First-principles data

## trigonal HfSTe (P3m1)
PBE+D3(BJ) results
volume: 25 Å³/atom

## ZrSe2, sheet
DFT (PBEsol) results
electron affinity: 5.2 eV

## orthorhombic BaI2 (Pnma)
r2SCAN meta-GGA results
remark: doubtful: it includes the strain energy of another functional's geometry
formation energy: -2.2 eV/atom
expt.: formation enthalpy -602 kJ/mol (298 K)

## monoclinic AlTaN2O (Cc), Ti_Ta, 1 in 6
DFT (PBE) results
net spin moment of the cell: 1 μB
largest spin moment on one atom: 0.445 μB

## orthorhombic ordered TaAs0.5P0.5 (Imm2)
DFT (PBE) results
density of states within about 0.2 eV of the Fermi level: 0.137 states/eV per atom
shear modulus (Hill average): 107.9 GPa
Young's modulus (Hill average): 272.1 GPa

## monoclinic Li2ZrO3 (C2/c)
DFT (PBE) results
volume: 10 Å³/atom

## monoclinic TaW5 (P2/m)
EAM (force field) results
volume: 16 Å³/atom

## monoclinic ordered Ta0.5Nb0.5As0.25P0.75 (C2), Sn_As, 1 in 4
DFT (PBEsol) results
remark: doubtful
substitution energy: 2.8 eV

## monoclinic ordered Sn0.5Ge0.5S (Cm), (010)-oriented surface, 7.7 Å film
DFT (PBEsol) results
ionization potential: 4.7 eV

## Al3As2P (Cmc21)
DFT (PBE) results
volume: 23 Å³/atom

## InGaScSb3 (I4mm)
r2SCAN meta-GGA results
density of states within about 0.4 eV of the Fermi level: 0.426 states/eV per atom

## tetragonal Zr5CN4 (I4/mmm), (110)-oriented surface, 4.6 Å film
DFT (PBE) results
work function: 2.5 eV

## Mn (Fm-3m), (311) surface, 13.6 Å film
DFT-LDA results
remark: doubtful
calculated band gap: 0.0 eV
expt.: bulk Mn (phase not stated): band gap 0 eV (a metal, no gap)

## vulcanite (CuTe), O_i^{×}, 32-atom cell, Cu-rich
PBE+D3(BJ) results
formation energy: 0.0 eV

## tetragonal ZrTa5Au2 (P-4m2)
PET-MAD-S 1.6 (machine-learned potential) results
formation energy: -0.1 eV/atom

## monoclinic ordered Al0.8Ga0.2As (Cm)
PET-MAD-S 1.6+D3(BJ) (machine-learned potential) results
volume: 23 Å³/atom

## hexagonal MoRu (P-6m2), (11-20)-oriented surface, 8.2 Å film
DFT (PBEsol) results
mean distance to the nearest neighbour: 2.567 Å
distance between the film's outermost nuclei: 6.595 Å
shortest distance between two atoms: 2.529 Å

## orthorhombic Sn2CGe (Pmn21), (100)-oriented surface, 5.8 Å film
DFT (PBEsol) results
mean distance to the nearest neighbour: 2.289 Å
distance between the film's outermost nuclei: 5.191 Å
shortest distance between two atoms: 2.107 Å

## cubic ReSTe (F-43m), (001)-oriented surface, 5.0 Å film
DFT-LDA results
remark: doubtful: it includes the strain energy of another functional's geometry
surface energy: 0.9 J/m2

## cubic MgIr2Si (Fm-3m)
SevenNet-l3i5 (machine-learned potential) results
volume: 14 Å³/atom

## ScAl3O6 (R3), neutral Al vacancy (site 2 of 3), 40-atom cell, from the pure elements
MACE-MPA-0 (machine-learned potential) results
formation energy: 11.0 eV

## α-Hf, (10-10)-oriented surface, 5.5 Å film
DFT (PBE) results
density of states within about 0.2 eV of the Fermi level: 1.480 states/eV per atom

## B2 CoFe
DFT (PBE) results
largest spin moment on one atom: 2.784 μB
expt.: ordered moment 2.9 μB (for Fe, ordered alloy, neutron diffraction and magnetometer)

## tetragonal CaPbB4C4 (I422), (100)-oriented surface, 8.1 Å film
HSE06@PBE results
electron affinity: 3.8 eV